Calculated properties

RPBE//r2SCAN+rVV10 gives the etch reaction CoF2(s) + Hacac(g) → CoF(acac)(g) + HF(g) of bulk CoF2 (P42/mnm) (remark: only r2SCAN+rVV10 has a lab check's verdict) an overall reaction energy per atom removed of 0.87 eV.